With r2SCAN meta-GGA, we obtain for TiAgAl₂ [P-6m2] a lowest optical phonon at the zone centre (negative if imaginary) of 93.21 cm⁻¹, a resistivity from phonons at 300 K (in the basal plane) of 18.20 μΩ cm, a resistivity from phonons at 300 K (along c) of 62.33 μΩ cm and an electrons' mean free path at 300 K of 8.237 nm. With MACE-MPA-0 (machine-learned potential), we obtain for Pt₂CuAl [P4/mmm] a lowest optical phonon at the zone centre (negative if imaginary) of 99.94 cm⁻¹.